First-principles data

Compound	Case	Theory	Remark	Work function shift relative to the uncoated surface [eV]
clean W(110)	ordered monolayer of the amine C4H11N (R-NH2 → RNH2*, R = butyl), 3.54 molecules per nm², 1 per cell	optB88-vdW on rev-vdW-DF2 geometries	this kind of calculation missed its lab check; such changes were mostly too negative; noisy by about 0.05 eV	-2.56